First-principles data

Task: estimate the r2SCAN result for PrCo12B6 (R-3m).
Answer: plasma frequency 2.72 eV, rms Fermi velocity 2.24 ×10⁵ m/s, resistivity times mean free path 17.7 ×10⁻¹⁶ Ω m², lowest plasma frequency 2.41 eV, highest plasma frequency 2.87 eV and resistivity times mean free path along best axis 17.5 ×10⁻¹⁶ Ω m²